Simulation summary

At the r²SCAN level, BaNi3Au2 (space group P6/mmm) (remark: metallic, and in good metals electrons carry most of the heat) shows a ratio of bulk to shear moduli (K/G) of 2.25, a longitudinal speed of sound of 3.84 km s⁻¹, a transverse elastic wave velocity vt of 2.03 km s⁻¹, an average sound velocity of 2.27 km s⁻¹, a ΘD of 258 K and a κ_min of 0.64 W/(m·K).